Calculated properties

[ωB97M-V//ωB97X-D3(BJ)] Cl-loss channel forming YCl2(CO)⁻ in DEA to gaseous YCl3(CO) (remark: not checked against measurements): reaction threshold energy from thermochemistry at 0 K = 3.93 eV
[HSE06] Ga dangling-bond centre with two As and one O neighbours near the interface of Al2O3 and cation-terminated In0.5Ga0.5As(001), 0.5 Å into the In0.5Ga0.5As from interface 2, the lower cation-terminated (001) face of In0.5Ga0.5As against Al2O3, total charge 0, reaction: among the atoms of Ga• + HF, a step that breaks In-As, In-F, Al-O and O-H and forms Ga-F, In-H and Al-F (remark: one path at one site in one model; a more direct path may be much lower; the products have a lower arrangement; not checked against measurements): barrier height for the reverse reaction = 0.31 eV
[r²SCAN] rock salt GaN with Mg on 4.17% of the cation sites and Nb on 2.08% of the cation sites, stress-free, one quasi-random Ga45Mg2NbN48 cell (remark: the same calculation in r2SCAN+rVV10 missed its lab check): ΔE relative to wurtzite = 848.7 meV per formula unit
[optB88-vdW//r²SCAN+rVV10] a-Al2O3 with an OH site density of 7.2 sites/nm², reaction O-H* + MoCl5 → O-MoCl4* + HCl at a full inhibitor layer of CF3COOH (bound by CF3COOH + OH* → C2O2F3* + H2O; 3.6 per nm²), 1.11 nm² cell (remark: not checked against measurements; one patch of a glass that a learned potential made; the slab has a lower form): ETS relative to the separated reactants = 1.16 eV, energy barrier with respect to the adsorbed state = 2.12 eV, ΔETS = ETS(with inhibitor) − ETS(without inhibitor), best site on each surface = 2.39 eV, reaction energy before product desorption, relative to the separated reactants = 0.19 eV, overall energy change of reaction from isolated reactants to isolated products = 0.36 eV
[scalar-relativistic r²SCAN] free pair of neutral germanium and lutetium atoms, lowest electronic state found, spin-unrestricted: twice the total spin projection (2S_z) at 2.4 Å = 3
[LAK on r²SCAN geometries] amorphous In-Ga-Zn oxide (In:Ga:Zn = 1:3:6), O atom (bonded to 2 Ga and 1 Zn; 3.03 Å from the defect) at an O vacancy (charge 0; the missing O was bonded to 2 Ga and 1 Zn; nearest metals Ga at 1.3 Å, Ga at 1.7 Å, Zn at 2.3 Å, Ga at 3.1 Å and Zn at 3.1 Å) (remark: such values missed their lab check; a learned potential made the glass): C_Q (e²qQ/h) of ¹⁷O = 5.08 MHz
[rev-vdW-DF2 on r²SCAN+rVV10 geometries] hydrogenated a-Si containing 10 atomic percent hydrogen (represented by H12Si108), reaction Si-H + H2 → Si-H + H2 of one molecule with one Si-H bond, at one 1.5 Å bond picked as typical, with the attacked Si bonded to H at 1.50, Si at 2.33, Si at 2.35 and Si at 2.48 Å, and the leaving H to 1 Si (remark: the same calculation in r2SCAN+rVV10 missed its lab check on reaction energies; a learned potential made the glass; some cells of the glass have a lower form; an exchange, so it measures only a rearrangement of the glass): ΔE_rxn (vs. free molecule + empty glass, by-product removed to the gas phase, negative = favourable) = 0.00 eV
[ωB97M(2)//PBE0-D3(BJ)] gas-phase reaction AlMeCl2(AsH3) → AlMeCl2 + AsH3 (remark: this method missed its lab check): bond strength as the dissociation enthalpy at T = 298 K = 45.9 kJ mol⁻¹
[PBE0-D3(BJ)] gas-phase reaction SiMe2(NH2)2 → SiMe(NH2)2 + Me: R(Si-C_LG) in the reactant, LG = leaving group = 1.871 Å, total Wiberg-Mayer bond order to the leaving ligand = 0.83, relaxed bond force constant k_relaxed for the bond that dissociates = 284 N/m, atoms-in-molecules (AIM) charge on the leaving ligand in the reactant = -0.72 e, electronic dissociation energy with fragments kept at their geometries in the reactant = 426 kJ mol⁻¹
[RPBE ΔSCF on r²SCAN+rVV10 geometries] pristine Mo(110), O atom (bonded to 3 Mo of the surface; one of 2 alike) of reacted RuO4 (split into ORu (on Mo) and 3 × O (on Mo)), coverage 0.89 per nm² (remark: its lab check passed, but had no case like this; other products may be lower): oxygen 1s electron binding energy below the Fermi level after calibration against a single experimental peak = 530.23 eV
[rev-vdW-DF2//r²SCAN+rVV10] HF-dosed SiO2 (0001) surface (α-quartz, initially 9.7 geminal Si-OH per nm²) after adsorption of 5.6 HF per nm², removal of one surface atom as SiF4(g), 1.44 nm² cell (remark: not checked against measurements; an upper bound): lowest-energy removal cost among the sites examined, any ligands taken off the surface = 3.05 eV
[binary-encounter-Bethe (BEB) theory on Hartree-Fock orbitals with an ωB97M-V threshold] gaseous Ti(OMe)2, name: dimethoxotitanium (remark: not checked against measurements; Hartree-Fock's electronic state may differ from DFT's): electron-impact TICS at 50 eV = 11.4 Å², electron-impact TICS at 70 eV = 12.3 Å², electron-impact TICS at 100 eV = 12.3 Å², electron-impact TICS at 200 eV = 10.2 Å², electron-impact TICS at 500 eV = 6.21 Å², electron-impact TICS at 1000 eV = 3.82 Å²
[r²SCAN] amorphous InGaZnO4 of low density (5.53 g/cm³), O atom (bonded to 3 Ga; 2.50 Å from the defect) at an O vacancy holding one H (charge +1; as H on metal; the missing O was bonded to 3 Ga and 1 Zn; nearest metals Ga at 2.1 Å, Zn at 2.2 Å, Ga at 2.4 Å, Ga at 2.5 Å and Ga at 3.1 Å) (remark: such values missed their lab check; a learned potential made the glass; the structure isn't a minimum in HSE06): C_Q (e²qQ/h) of ¹⁷O = 5.56 MHz, EFG asymmetry parameter η = 0.72
[HSE06] orthorhombic-phase (100) HfO2 on top of a-SiO2, O atom (bonded to 2 Si at 1.67 to 1.71 Å and 2 Hf at 2.47 to 2.52 Å; 0.3 Å into the amorphous SiO2 from the interface) in a stack (remark: one small model of the interface): ground-state IAO charge of O = -0.87 e
[GGA-PBEsol] isolated Rh adatom at an Sb-alloyed B-type step edge on Rh(111) (Sb in alternate edge sites) (remark: the same calculation in r2SCAN+rVV10 missed its lab check on barriers; the adatom is metastable, as it's lower once it enters or rearranges the surface; the added element's arrangement is assumed): Ed on the upper terrace (hop mechanism) = 0.213 eV, hop barrier for an adatom attached at the step's foot, moving along the step = 0.666 eV, Ea for step descent by hopping (initial state at the upper step edge) = 0.773 eV, ES barrier for descent by hopping, E_saddle(step) − E_saddle(terrace) = 0.761 eV, energy barrier for an adatom at the upper step edge to descend by exchange with a step-edge atom = 0.339 eV, additional step-edge barrier for exchange descent, taken as descent saddle energy minus terrace saddle energy = 0.327 eV
[optB88-vdW//r²SCAN+rVV10] TiN (100), bare, (1-ethyl-1,4-cyclohexadiene)(ethylbenzene)ruthenium adsorbed on a full inhibitor layer of acetylacetone (enol) (bound by Hacac → C5H7O2* + ½ H2; 3.4 per nm²), less one molecule per cell,, 1.78 nm² cell (remark: not checked against measurements; its electronic state is in doubt): adsorption energy for molecular (undissociated) adsorption, negative if favourable = -0.90 eV
[RPBE//r²SCAN+rVV10] fluorine-passivated Si(100)-2×1 surface with one fluorine atom on each dimer atom, etch step (*Si)2(*SiF)SiF + F2(g) → (*Si)(*SiF)SiF2 + *SiF (F2 breaking the Si-Si back bond; doped with As; As in place of a subsurface Si, two bonds from the site), 1.18 nm² cell (remark: not checked against measurements; a state is metallic, and so sensitive to the k-mesh; for very heavy doping, and the dopant's effect is uncertain by about 0.1 eV): ΔE (separated reactants → product) = -6.04 eV
[r²SCAN+rVV10] clean C54-TiSi2(001), reaction BuSH → SBu* + H* (by S-H scission; BuSH = butanethiol), 1.57 nm² cell (remark: not checked against measurements; the slab has a lower form): reaction energy before product desorption, relative to the separated reactants = -2.25 eV
[r²SCAN+rVV10] B-for-Al substitution at the (21-30) 180° domain wall of wurtzite-structure AlN, an IDB* with a kink every 2½ cells, whose step moves those kinks, charge 0, one defect per 82 Å² of wall: shortest boron bond at the most stable domain-wall position = 1.64 Å, q_Bader(B) at the most stable domain-wall site = 2.20 e, minimum bond length at B in the domain where the defect is lowest in energy = 1.66 Å, Bader partial charge of the boron atom in its preferred domain = 2.18 e
[a collision-limit estimate on ωB97M-V//PBE0-D3(BJ) with Lindemann falloff] gas-phase reaction SiCl3N(CH3)2 → SiCl3NCH3 + CH3 (remark: not checked against measurements): common logarithm of an upper bound to k in s⁻¹ at 300 °C, N2 bath gas at 100 Pa = -13.7
[DD-PBE0] O interstitial in amorphous In-Ga-O (In:Ga = 1:5), at a site where it rests at charge 0 as a peroxide ion, with O bonded to Ga at 1.94 Å, Ga at 1.95 Å, and O bonded to Ga at 1.94 Å, Fermi level at the conduction band minimum, against ½O2 (remark: a learned potential made the glass; not checked against measurements, and a related check on crystals missed; one site in one model; includes a lasting rearrangement of the glass): E_f (q = -2) = -2.31 eV
[DD-PBE0 on HSE06 geometries] rutile TiO2 (P42/mnm), Fe on Ti's site, charge +1, spin 3/2, about C2v symmetry, nucleus: O with 2 Ti at 1.91 Å and 1 Fe at 2.04 Å, 2.04 Å from the atom with the most spin (remark: this charge is never the stable one; the ground state is unsure): isotropic ¹⁷O hyperfine constant A_iso = -0.53 MHz, ¹⁷O anisotropic HFCC A_aniso (A∥ = A_iso + 2A_aniso) = 0.69 MHz, ¹⁷O CQ = -4.11 MHz, Voronoi spin population of the atom = -0.014 electrons
[RPBE] B2 RuAl (Pm-3m, No. 221), substitutional Cd on the Al site (CdAl) (remark: not checked against measurements): one third of the trace of the isotropic elastic dipole tensor, Tr(P)/3 (positive if the defect expands the lattice) = 8.3 eV
[optB88-vdW//rev-vdW-DF2] adlayer of cod on Si-terminated IrSi(011) (axes b < a < c), 1.57 nm² cell, cod: 1,5-cyclooctadiene (remark: not checked against measurements; a forced packing, past saturation): E_ads per adsorbate at 4.4 nm⁻² (average, negative = bound) = -0.04 eV
[rev-vdW-DF2//r²SCAN+rVV10] AlN(0001) with 0.75 ML NH2 + 0.25 ML NH3 on the surface Al atoms, reaction Ru(C6H6)(chd) → Ru(C6H6)* + chd (Ru(C6H6)(chd) = (benzene)(1,3-cyclohexadiene)ruthenium), 1.00 nm² cell (remark: not checked against measurements; the polar slab has an unscreened field): reaction energy before product desorption, relative to the separated reactants = 1.88 eV, overall energy change of reaction from isolated reactants to isolated products = 2.46 eV, by-product desorption energy = 0.59 eV
[r²SCAN-D4//ωB97X-D3(BJ)] gaseous GeH4, name: germane (remark: this method's mean absolute error is over its lab check's limit): ionization energy without geometry relaxation = 12.01 eV
[r²SCAN] TiAs (titanium arsenide) (P63/mmc, No. 194), r2SCAN structure: ⟨vF⟩ = 3.25 ×10⁵ m/s
[DD-PBE0 on HSE06 geometries] 4H-SiC (P63mc, No. 186), H-vacancy pair (H_{i}–v_{Si}), 4H polytype, charge 0, spin 3/2, on the hexagonal site of Si, about C3v symmetry, nucleus: Si with 4 C at 1.88 to 1.89 Å, 4.61 Å from the atom with the most spin, mean of 3 alike (remark: a state with opposed spins is lower; not HSE06's ground state): Voronoi spin population of the atom = 0.007 electrons
[ωB97M-V//PBE0-D3(BJ)] the gas-phase reaction BMe2(OtBu) → BMe(OtBu) + Me (remark: not checked against measurements): bond strength as the dissociation enthalpy at T = 298 K = 424.5 kJ mol⁻¹, Gibbs energy change on reaction at 298 K and 1 bar = 375 kJ mol⁻¹, Gibbs energy change on reaction at 500 K and 1 bar = 341 kJ mol⁻¹, Gibbs energy change on reaction at 700 K and 1 bar = 307 kJ mol⁻¹
[r²SCAN+rVV10] a free-standing (110) film of 8 cation layers cut from polar orthorhombic (Pca21) ZrO2, polar axis c, 1×2 cell, bare (remark: not checked against measurements): mean interplanar spacing of cation planes 1 and 2 over both film surfaces, indexed from each surface inwards = 1.324 Å, mean interplanar spacing of cation planes 2 and 3 over both film surfaces, indexed from each surface inwards = 2.215 Å, mean interplanar spacing of cation planes 3 and 4 over both film surfaces, indexed from each surface inwards = 1.510 Å, mean interplanar spacing of cation planes 4 and 5 over both film surfaces, indexed from each surface inwards = 2.123 Å
[r²SCAN+rVV10 on r²SCAN geometries] tin interstitial in amorphous SiO2, mean over cells' lowest sites (remark: not checked against measurements; a learned potential made the glass): transition level ε(+/2+) measured from the VBM = 2.48 eV, transition level ε(0/+) measured from the VBM = 3.58 eV
[r²SCAN+SOC + Boltzmann transport with a constant mean free path] ZrCu2Cd intermetallic (Fm-3m, No. 225), r2SCAN structure (remark: the same calculation in r2SCAN missed its lab check): normal Hall coefficient at 295 K (low field, negative for n-type conduction) = 3.76 ×10⁻¹⁰ m³/C